{"compound": "LaSi₂TaO₈", "space_group": "No. 119", "system": "(100) face, 3.4 Å film", "method": "DFT (PBE)", "ionization potential [eV]": 6.67}
{"compound": "PdNiGeSi", "space_group": "No. 11", "system": "(001) face, 6.0 Å film", "method": "DFT-LDA", "work function [eV]": 4.73}
{"compound": "KYF₂I₂", "space_group": "No. 160", "system": "2D sheet, 1 layer", "method": "DFT-LDA", "cleavage energy [J/m²]": 0.63}
{"compound": "Al₃BAs₄", "space_group": "No. 215", "method": "MACE-MPA-0 (machine-learned potential)", "energy of mixing from BAs and AlAs in the F-43m structure [meV/atom]": 135.3}